monoclinic NaGe3SbTe5 (Cm, No. 8) was studied in HSE06, where its calculated VBM–CBM gap equals 0.85 eV.
Within an optimally tuned hybrid, tetragonal Ca2TiO4 (I4/mmm, No. 139) is found to have a calculated VBM–CBM gap of 3.98 eV.
Within an optimally tuned hybrid, hexagonal C6O3N6 (P6_3/m, No. 176) is found to have a calculated VBM–CBM gap of 4.98 eV.
SnSb2Te3 (P3m1) was studied in r2SCAN, where its calculated VBM–CBM gap equals 0.00 eV.
Within HSE06 with spin-orbit coupling, rock-salt PbSe is found to have a calculated VBM–CBM gap of 0.15 eV. Experiment gives it a band gap of 0.28 eV (cubic, 298 K).
tetragonal AgMg2AlS4 (I-42m, No. 121) was studied in HSE06, where its calculated VBM–CBM gap equals 3.58 eV.
Within r2SCAN, Ti4AlBi2 (I4/mcm) is found to have a calculated VBM–CBM gap of 0.00 eV.
kesterite Ag2ZnSnTe4 was studied in HSE06+D3, where its calculated VBM–CBM gap equals 1.01 eV.
Mg8Cd16Zn7MoSe32 (C2) was studied in HSE06, where its calculated VBM–CBM gap equals 0.86 eV.
Within HSE06, monoclinic Al3GeCN3 (Pm, No. 6) is found to have a calculated VBM–CBM gap of 4.17 eV.
Within r2SCAN, FeNi7 (P4/mmm) is found to have a calculated VBM–CBM gap of 0.00 eV.
Within HSE06, trigonal CaCd4S5 (P3m1, No. 156) is found to have a calculated VBM–CBM gap of 2.30 eV.
Within HSE06, monoclinic LaAsP4 (P2_1/m, No. 11) is found to have a calculated VBM–CBM gap of 0.64 eV.
CsCl-type CdO was studied in HSE06, where its calculated VBM–CBM gap equals 0.00 eV. Experimentally, CdO (Fm-3m) has an optical gap of 2.2 eV.
monoclinic Li60Ta11PO60 (C2/m, No. 12) was studied in r2SCAN, where its calculated VBM–CBM gap equals 4.06 eV.
rhombohedral ZnGa4Sb4Te (R3m, No. 160) was studied in HSE06, where its calculated VBM–CBM gap equals 0.82 eV.